compound	space group	functional	result
TiPtS2Te2	P1	r²SCAN+rVV10	volumetric mass density 6.819 g/cm³; average nearest-neighbor distance 2.459 Å; mean S–neighbor distance (3 nearest neighbors) 2.422 Å
ordered BeSiAs0.5P1.5	No. 5	HSE	volumetric mass density 2.936 g/cm³; average nearest-neighbor distance 2.198 Å; a 11.50 Å; unit-cell edge length b 5.156 Å; unit cell dimension c 5.161 Å; β angle of the conventional unit cell 116.5 degrees
ordered MgNi5As0.5P1.5	No. 5	r²SCAN	volumetric mass density 6.749 g/cm³; average nearest-neighbor distance 2.245 Å; a 7.327 Å; unit-cell edge length b 8.828 Å; unit cell dimension c 6.941 Å; β angle of the conventional unit cell 118.3 degrees
V2NiRh	Cmcm	r²SCAN	volumetric mass density 8.647 g/cm³; average nearest-neighbor distance 2.463 Å; mean Rh–neighbor distance (13 nearest neighbors) 2.669 Å; mean Ni–neighbor distance (13 nearest neighbors) 2.667 Å
Ba5ZnCd5	No. 38	r²SCAN	volumetric mass density 5.585 g/cm³; average nearest-neighbor distance 3.280 Å; a 11.55 Å; unit-cell edge length b 6.285 Å; unit cell dimension c 10.77 Å; mean Zn–neighbor distance (3 nearest neighbors) 2.840 Å
RuCo4Si5	Cmmm	GGA-PBEsol	volumetric mass density 7.287 g/cm³; average nearest-neighbor distance 2.375 Å; a 3.896 Å; unit-cell edge length b 19.30 Å; unit cell dimension c 2.892 Å; mean Si–neighbor distance (8 nearest neighbors) 2.419 Å
YAu	No. 11	GGA-PBEsol	volumetric mass density 10.30 g/cm³; average nearest-neighbor distance 2.975 Å; mean Au–neighbor distance (2 nearest neighbors) 2.970 Å
ordered Ni4Zn2.5Hg0.5Ge	No. 65	r²SCAN	volumetric mass density 9.671 g/cm³; average nearest-neighbor distance 2.478 Å; a 6.447 Å; unit-cell edge length b 10.89 Å; unit cell dimension c 5.588 Å; mean Zn–neighbor distance (12 nearest neighbors) 2.597 Å
Y5Ta2O12	No. 12	r²SCAN	volumetric mass density 6.496 g/cm³; average nearest-neighbor distance 2.129 Å; a 12.38 Å; unit-cell edge length b 5.861 Å; unit cell dimension c 7.374 Å; β angle of the conventional unit cell 107.4 degrees
Sc3AlSe4Te2	No. 5	GGA-PBEsol	volumetric mass density 4.793 g/cm³; average nearest-neighbor distance 2.637 Å; a 6.559 Å; unit-cell edge length b 12.39 Å; unit cell dimension c 6.551 Å; β angle of the conventional unit cell 107.4 degrees
Mn4Co3Ni	No. 42	GGA-PBEsol	volumetric mass density 9.394 g/cm³; average nearest-neighbor distance 2.385 Å; a 4.819 Å; unit-cell edge length b 7.791 Å; unit cell dimension c 8.574 Å; mean Co–neighbor distance (12 nearest neighbors) 2.424 Å
Ba4Ti4P7N	I-42m	r²SCAN	volumetric mass density 4.156 g/cm³; average nearest-neighbor distance 2.524 Å; a 6.508 Å; unit cell dimension c 18.33 Å; mean nearest-neighbour distance of N 2.150 Å; mean nearest-neighbour distance of P 2.377 Å
Sr4Ni4Sb3AsN2	No. 1	r²SCAN	volumetric mass density 5.932 g/cm³; average nearest-neighbor distance 2.241 Å; a 6.453 Å; unit-cell edge length b 6.474 Å; unit cell dimension c 8.200 Å; mean As–neighbor distance (3 nearest neighbors) 2.377 Å
H6Cd2SeSBr6	P1	rev-vdW-DF2	volumetric mass density 3.656 g/cm³; average nearest-neighbor distance 1.954 Å; a 7.680 Å; unit-cell edge length b 7.823 Å; unit cell dimension c 7.948 Å; mean S–neighbor distance (3 nearest neighbors) 1.410 Å
Mg6Te5Se	No. 12	HSE	volumetric mass density 4.754 g/cm³; average nearest-neighbor distance 2.857 Å; a 7.176 Å; unit-cell edge length b 12.43 Å; unit cell dimension c 7.168 Å; β angle of the conventional unit cell 109.5 degrees
V2TaMoS8	No. 44	rev-vdW-DF2	volumetric mass density 4.916 g/cm³; average nearest-neighbor distance 2.395 Å; a 3.210 Å; unit-cell edge length b 24.02 Å; unit cell dimension c 5.565 Å; mean V–neighbor distance (6 nearest neighbors) 2.367 Å